trigonal RaScAtO6 (P312, #149) | DFT (r2SCAN) | valence-band separation E_v1 − E_v2 0.15 eV
triclinic C11H12N2O2 (P-1, #2) | hybrid DFT (HSE06) | calculated energy gap 3.97 eV